Crystal & Symmetry & Case & Theory & Remark & Formation energy [eV] \\
\hline
Cd4SSe3 & Amm2 & neutral Se interstitial, 32-atom cell, from the pure elements & DFT-PBEsol & - & 1.4 \\
W$_{14}$TaZr & Cmmm & neutral missing tungsten atom (VW) (site 2 of 6), vs. pure elements, 32 atoms/cell & DFT-PBEsol & - & 4.2 \\
Mo2Se3Te & Pm & neutral Se vacancy (site 1 of 3), 24-atom cell, from the pure elements & HSE06+D3(BJ) & doubtful: it includes the strain energy of another functional's geometry & 4.0 \\
Zn$_{2}$GeSiN$_{4}$ & I-42m & neutral missing silicon atom (VSi), vs. pure elements, 40 atoms/cell & WC & doubtful: it includes the strain energy of another functional's geometry & 10.9 \\
GeBrAt & P3m1 & neutral astatine-on-bromine antisite (AtBr), vs. pure elements, 27 atoms/cell & PET-MAD-S 1.6 (machine-learned potential) & doubtful: it includes the strain energy of another functional's geometry & 0.7 \\
AuPt$_{3}$La$_{4}$ & Pmm2 & neutral gold-on-lanthanum antisite (AuLa) (next to 7 Pt), vs. pure elements, 32 atoms/cell & DFT-PBEsol & doubtful & 1.7 \\
ZnCd$_{4}$SSe$_{4}$ & R3m & neutral sulfur self-interstitial (S$_{\mathrm{i}}$), vs. pure elements, 30 atoms/cell & DFT-r2SCAN & - & 1.5 \\
ZrTiGeSi3 & C2221 & neutral Zr-on-Si antisite (14-fold site), 36-atom cell, from the pure elements & DFT-r2SCAN & - & 0.9 \\
Al$_{8}$P$_{2}$As$_{3}$Sb$_{3}$ & Cm & neutral missing arsenic atom (VAs) (site 2 of 3), vs. pure elements, 32 atoms/cell & MACE-MPA-0 (machine-learned potential) & - & 3.3 \\
Al$_{3}$In$_{5}$P$_{7}$As & R3m & neutral missing indium atom (VIn) (site 2 of 5), vs. pure elements, 64 atoms/cell & AM05 & doubtful: it includes the strain energy of another functional's geometry & 4.1 \\
ScTaRuIr & F-43m & neutral Sc vacancy, 32-atom cell, from the pure elements & PET-OMat-S (machine-learned potential) & - & 2.2 \\
CdPb$_{5}$Se$_{3}$Te$_{3}$ & P1 & neutral tellurium-on-lead antisite (TePb) (next to 5 Se and 1 Te), vs. pure elements, 24 atoms/cell & DFT-PBEsol & - & 1.5 \\
ZrPS & C2/m & neutral missing sulfur atom (VS), vs. pure elements, 30 atoms/cell & DFT-r2SCAN & - & 2.7 \\
SnAu$_{2}$Ca$_{5}$ & Fmmm & neutral tin-on-calcium antisite (SnCa) (site 1 of 3), vs. pure elements, 32 atoms/cell & SevenNet-l3i5 (machine-learned potential) & - & 0.3 \\
VMnRbBr$_{6}$ & P312 & neutral hydrogen in an interstitial position (H$_{\mathrm{i}}$), vs. pure elements, 27 atoms/cell & DFT-PBEsol & - & 1.0 \\
Mg6In2N & Fm-3m & neutral In-on-N antisite, 72-atom cell, from the pure elements & DFT-r2SCAN & doubtful & 3.9 \\
Al$_{6}$CuCo$_{5}$ & Cmmm & neutral missing cobalt atom (VCo) (site 2 of 3), vs. pure elements, 36 atoms/cell & DFT-r2SCAN & doubtful: it includes the strain energy of another functional's geometry & 1.3 \\
Ti5Sn3O & P63/mcm & neutral O interstitial, 36-atom cell, from the pure elements & DFT-HSE06 & doubtful: it includes the strain energy of another functional's geometry & -2.5 \\
W$_{3}$TaS$_{5}$Te$_{3}$ & Pm & neutral missing tellurium atom (VTe) (site 1 of 3), vs. pure elements, 24 atoms/cell & PET-OMat-S (machine-learned potential) & doubtful: it includes the strain energy of another functional's geometry & 2.2 \\
Cs2HgF5 & P4/mmm & neutral F vacancy (5-fold site), 32-atom cell, from the pure elements & PET-MAD-S 1.6 (machine-learned potential) & - & 1.3 \\
NbSrO$_{3}$ & I4/mcm & neutral missing strontium atom (VSr), vs. pure elements, 40 atoms/cell & DFT-r2SCAN & - & 2.1 \\
LuB$_{2}$C & Pbam & neutral carbon-on-boron antisite (CB) (next to 2 B and 1 C), vs. pure elements, 32 atoms/cell & rev-vdW-DF2 & doubtful: it includes the strain energy of another functional's geometry & 1.2 \\
PtY$_{8}$Se$_{3}$S$_{4}$ & R-3m & neutral hydrogen in an interstitial position (H$_{\mathrm{i}}$), vs. pure elements, 32 atoms/cell & optB88-vdW & doubtful: it includes the strain energy of another functional's geometry & -0.1 \\
NbW3S3Se5 & Cm & neutral Se vacancy (site 5 of 5), 24-atom cell, from the pure elements & optB88-vdW & doubtful: it includes the strain energy of another functional's geometry & 2.3 \\
Al$_{3}$In$_{5}$P$_{7}$Sb & Pm & neutral aluminum-on-indium antisite (AlIn) (site 2 of 5), vs. pure elements, 32 atoms/cell & DFT-PBEsol & - & -0.7 \\
InCuTe$_{2}$ & R3m & neutral copper self-interstitial (Cu$_{\mathrm{i}}$), vs. pure elements, 28 atoms/cell & DFT (LDA) & doubtful: it includes the strain energy of another functional's geometry & 0.7 \\
In$_{6}$Y$_{2}$La & P6/mmm & neutral yttrium-on-indium antisite (YIn), vs. pure elements, 27 atoms/cell & mBEEF & doubtful: it includes the strain energy of another functional's geometry & 0.7 \\
WNbTa$_{2}$S$_{8}$ & P-6m2 & neutral niobium-on-tantalum antisite (NbTa), vs. pure elements, 36 atoms/cell & rVV10 & - & 0.0 \\
SnZr$_{3}$Te$_{8}$ & P6$_{3}$mc & neutral tin-on-tellurium antisite (SnTe) (site 4 of 4), vs. pure elements, 24 atoms/cell & MS-B86bl & doubtful: it includes the strain energy of another functional's geometry & 0.8 \\
Ta$_{5}$HfC$_{6}$ & P-3m1 & neutral tantalum-on-hafnium antisite (TaHf), vs. pure elements, 48 atoms/cell & r2SCAN+SOC & doubtful: it includes the strain energy of another functional's geometry & 0.9 \\
Al$_{2}$Cu$_{3}$Y & P6/mmm & neutral missing aluminum atom (VAl), vs. pure elements, 54 atoms/cell & rVV10 & doubtful: it includes the strain energy of another functional's geometry & 1.4 \\
AlCoSi & F-43m & neutral missing silicon atom (VSi), vs. pure elements, 24 atoms/cell & DFT-PBEsol & - & 3.3 \\